compound, space group, system, functional, result
2H-CuAlO2, P63/mmc, "Zr substituting for Al, 1 in 8", r²SCAN, computed width of the largest electronic gap close to EF 1.940 eV; computed HOMO-LUMO energy gap ΔEHL 0.000 eV
silver gallium telluride (AgGaTe2), "P2_1/c, no. 14", "(1 0 0) surface, 7.6 Å thick film", HSE06, VBM depth below vacuum 5.44 eV
RuPt4Pd3, "I4/mmm, no. 139", "(1 0 0) surface, 7.7 Å thick film", r²SCAN, E_surf 2.11 J/m2
V12AlGaN2, "R-3, no. 148", -, SevenNet-0 (machine-learned potential), V/N 12.8 Å^3/atom